Simulation summary

Mn2(CN2)S in P-6m2 by r2SCAN → density 3.76 g/cm3, energy relative to the most stable decomposition products 46 meV atom⁻¹, cohesive energy of the solid 4.97 eV per atom
ScPt₂Al₄ in P4/mmm by PBE → density 7.73 g/cm3, cohesive energy of the solid 5.05 eV per atom, density of states at the Fermi level 0.20 per eV per atom
Fe₂MoO₄ in I4₁/a by r2SCAN+U → density 5.55 g/cm3
Mn₄AsCl₅ in P31m by r2SCAN+U → density 2.71 g/cm3, energy relative to the most stable decomposition products 31 meV atom⁻¹